DFT results

r2SCAN+rVV10 run on a free-standing (001) film of 4 cation layers cut from polar orthorhombic (Pca21) HfO2, polar axis c, with 2 H2O taken up on each face per 26 Å² cell (remark: not checked against measurements; it may have no barrier to the lower form; only metastable) finished: mean M–(μ_3-O) bond distance on the face with negative bound charge = 2.07 Å, average Bader charge of 3-fold cation-coordinated oxygen at the negatively polarized surface = -1.30 e, mean bond distance to the cations for 2-coordinate OH on the negatively polarised face = 2.19 Å, average net Bader charge of 2-fold cation-coordinated OH at the negative polar surface = -0.69 e
r2SCAN+rVV10 run on unsupported (111) nanosheet comprising 5 cationic layers of m-Hf0.5Zr0.5O2 (P21/c), Hf and Zr in alternate planes, with 2 × (O replaced by NH) on each face per 49 Å² cell (remark: not checked against measurements) finished: mean d(M–O_3c) at the surface = 2.16 Å, avg. Bader charge of surface O (CN = 3) = -1.34 e, mean d(M–O_4c) at the surface = 2.21 Å, avg. Bader charge of surface O (CN = 4) = -1.34 e
r2SCAN+rVV10 run on free-standing (111) slab of polar orthorhombic (Pca21) ZrO2 with 5 cation layers, polar axis c, at -3% biaxial strain, bare, faces named by its polarization as cut (remark: not checked against measurements; the film left that phase as it relaxed, and what it became depends on the search) finished: mean M–(μ_3-O) bond distance on the face with negative bound charge = 2.20 Å, average Bader charge of 3-fold cation-coordinated oxygen at the negatively polarized surface = -1.34 e, mean M–(μ_4-O) bond distance on the face with negative bound charge = 2.19 Å, average Bader charge of 4-fold cation-coordinated oxygen at the negatively polarized surface = -1.34 e